Task: estimate the rev-vdW-DF2 result for CHC(O)O* dissociation into CO<sub>2</sub>* and CH* on Ru(10-11).
Answer: length of the breaking C-C bond at the TS 1.85 angstrom, transition-state imaginary-mode wavenumber with immobile slab atoms, sign dropped 541 cm⁻¹, net adsorbate charge at the transition state from Bader analysis -1.20 e and zero-point vibrational energy correction to the forward reaction barrier -0.10 eV